Simulation summary

[DFT (PBEsol)] HfPtSi(010) surface in P21/m, monoclinic, 7.8 Å thin film: work function φ = 4.56 eV
[DFT (PBEsol)] CaNiIn4(110) surface in Cmcm, orthorhombic, 12.7 Å thin film: work function φ = 3.77 eV
[rev-vdW-DF2] PdCo2Ta4Se12 in C2/m, monoclinic, atomically thin sheet, number of layers: 1 (remark: doubtful): work function φ = 5.28 eV
[DFT (r2SCAN)] MgAu2AgAl2(10-10) surface in P-3m1, trigonal, 11.6 Å thin film: work function φ = 4.73 eV
[hybrid DFT (HSE06)] MoPt5Cu4(110) surface in P4/mmm, tetragonal, 3.9 Å thin film: work function φ = 5.13 eV
[rev-vdW-DF2] RhPd(11-20) surface in P3m1, trigonal, 9.5 Å thin film: work function φ = 5.11 eV
[DFT (PBEsol)] Fe6Co(0001) surface in R-3m, rhombohedral, 17.0 Å thin film: work function φ = 4.15 eV
[r²SCAN+SOC] HfZr5N5 in C2/m, (100) surface, 14.5 Å film: work function φ = 2.89 eV
[r²SCAN+D3(BJ)] CeO in Fm-3m, (001) surface, 7.4 Å film: work function φ = 2.35 eV
[DFT (r2SCAN)] Ge2Si7C(11-20) surface in R3m, rhombohedral, 5.6 Å thin film: work function φ = 5.11 eV
[DFT (LDA)] HfPd4In3(100) surface in I4/mmm, tetragonal, 11.6 Å thin film: work function φ = 4.57 eV
[TM] LaRhPdP2(100) surface in P4/nmm, tetragonal, 4.2 Å thin film: work function φ = 3.90 eV
[DFT (PBEsol)] AuBi2As, (11-20)-cut slab, ~10 Å thick, indexed on the ordered crystal's axes: work function φ = 4.38 eV
[N12] V3Mo2Cr4(10-10) surface in P-3m1, trigonal, 7.2 Å thin film: work function φ = 3.71 eV
[hybrid DFT (HSE06)] ScTe2(001) surface in Immm, orthorhombic, 13.5 Å thin film: work function φ = 5.26 eV
[hybrid DFT (HSE06)] HfTi2Sb(001) surface in Cmcm, orthorhombic, 7.8 Å thin film: work function φ = 4.01 eV
[DFT (PBEsol)] ScZrBi in P4/nmm, (001) surface, 7.9 Å film: work function φ = 2.95 eV
[SOGGA] Pt2CuAl(100) surface in I4/mmm, tetragonal, 9.9 Å thin film: work function φ = 4.94 eV
[DFT (r2SCAN)] MgZrPd2(110) surface in Fm-3m, cubic, 6.9 Å thin film: work function φ = 3.99 eV
[HISS] Ti2TaGe6(001) surface in C222, orthorhombic, 20.2 Å thin film: work function φ = 4.20 eV
[DFT (PBEsol)] Hf4Zr3Ti in Pmn21, (010) surface, 12.6 Å film: work function φ = 3.21 eV
[DFT (r2SCAN)] La2Ni3(110) surface in Cmce, orthorhombic, 8.8 Å thin film: work function φ = 2.95 eV
[HSE12] BaCu2Al(11-20) surface in R-3m, rhombohedral, 12.8 Å thin film: work function φ = 2.91 eV
[vdW-DF3-opt1] Ti3MoCu2(110) surface in P4/mmm, tetragonal, 8.9 Å thin film: work function φ = 4.55 eV